When BaSrPtZn (11-20) (R3m) (film 4.4 angstroms in thickness) is calculated with HSE06, the work function is 2.5 eV.

We ran HSE06 on the (100) surface of Ta8Sn (I4/mmm) (14.7 Å film) and found that its work function is 4.1 eV.

We ran HSE06 on the (10-10) surface of Au2Ag7 (P-62m) (6.9 Å film) (remark: doubtful) and found that its work function is 4.6 eV.

When the $\mathrm{Bi_{Te}}$ defect (site 2 of 3) in a sheet of ordered MoS$_{0.5}$Te$_{1.5}$ (sublattice concentration 1/18) is calculated with r2SCAN (remark: doubtful), the work function is 5.3 eV.

When MgAg$_3$Ga$_3$ (11-20) (R-3m) (film 8.3 angstroms in thickness) is calculated with HSE06, the work function is 4.1 eV.

When the (100) surface of CaZnP (C2/m) (9.6 Å film) is calculated with r2SCAN, the work function is 3.2 eV.

We ran PBEsol on ZrVSb (100) (I4/mmm) (film 8.0 angstroms in thickness) and found that its work function is 4.2 eV.

We ran r2SCAN+SOC on NbTi$_5$C$_6$ (010) (C2/m) (film 9.2 angstroms in thickness) and found that its work function is 3.7 eV.

When Ag$_9$Cu (110) (P4/m) (film 9.0 angstroms in thickness) is calculated with LDA, the work function is 4.4 eV.

We ran v2-sregTM on the (11-20) surface of TiIrGe (P-6m2) (8.5 Å film) and found that its work function is 4.6 eV.

When the (100) surface of LaSnSe (I4/mmm) (4.2 Å film) is calculated with HSE06, the work function is 4.6 eV.

When Y$_3$Cu$_4$Zn$_2$ (010) (C2/m) (film 6.4 angstroms in thickness) is calculated with HSE06, the work function is 3.5 eV.

We ran PBEsol on Nb$_4$B$_2$SnAs (11-20) (P-6m2) (film 5.0 angstroms in thickness) and found that its work function is 4.1 eV.

When a (110)-cut slab of AgCu$_3$ (≈8-Å-thick layer, film plane {100} in the underlying cubic frame, outermost Ag exchanged for In) is calculated with r2SCAN, the work function is 4.5 eV.

When a two-dimensional structure of monoclinic HfS2Se2Ta (Cm) (2 layers) is calculated with rev-vdW-DF2 (remark: doubtful), the work function is 5.5 eV.

When CaGa$_3$Al (100) (I4mm) (film 10.8 angstroms in thickness) is calculated with LDA+SOC, the work function is 4.1 eV.

When BaAg$_3$In (100) (I4mm) (film 10.0 angstroms in thickness) is calculated with PBEsol, the work function is 3.4 eV.

We ran PBEsol on TiWNi$_2$Si$_2$ (010) (P2$_1$/m) (film 3.6 angstroms in thickness) and found that its work function is 4.6 eV.

When the (100) surface of AlB2As3 (I-4m2) (5.3 Å film) is calculated with TASK, the work function is 4.9 eV.

When Zr$_3$NiCu$_2$Al$_3$ (10-10) (P-62m) (film 16.9 angstroms in thickness) is calculated with BEEF-vdW, the work function is 3.6 eV.

When Sr$_2$CuGaO$_3$S (100) (P4/nmm) (film 5.8 angstroms in thickness) is calculated with PBEsol, the work function is 3.3 eV.

We ran vdW-DF-C09 on Ca$_4$PtAu (101) (P4/mmm) (film 4.0 angstroms in thickness) and found that its work function is 1.7 eV.

We ran HSE12+SOC on CaLa$_2$Ir (11-20) (R-3m) (film 4.1 angstroms in thickness) and found that its work function is 2.7 eV.

When hexagonal close-packed barium (10-10) (film 3.8 angstroms in thickness) is calculated with TM, the work function is 2.5 eV. When Ba (bcc, Im-3m) is measured, the work function is 2.5 eV (photoelectric).

When MgYPt$_2$Si$_2$ (11-20) (P-3m1) (film 4.2 angstroms in thickness) is calculated with PBEsol, the work function is 4.2 eV.

When Zr$_4$Sn$_2$CN (11-20) (P-3m1) (film 6.6 angstroms in thickness) is calculated with r2SCAN, the work function is 3.5 eV.

When Sr$_2$IrGe (110) (Amm2) (film 9.5 angstroms in thickness) is calculated with r2SCAN, the work function is 2.9 eV.

When L12 TiRh$_3$ (111) (film 13.2 angstroms in thickness) is calculated with HSEsol, the work function is 4.6 eV.

When CoCu$_5$Sn$_6$ (11-20) (R-3) (film 10.6 angstroms in thickness) is calculated with r2SCAN, the work function is 4.5 eV.

When La$_6$IrSn$_2$ (10-10) (P-62m) (film 14.7 angstroms in thickness) is calculated with HISS, the work function is 2.5 eV.

When Mg$_5$La$_2$Y (110) (I4/mmm) (film 5.2 angstroms in thickness) is calculated with HSE06, the work function is 3.3 eV.

When HfCo$_6$Si$_6$ (10-11) (P6/mmm) (film 11.0 angstroms in thickness) is calculated with HSE06, the work function is 5.1 eV.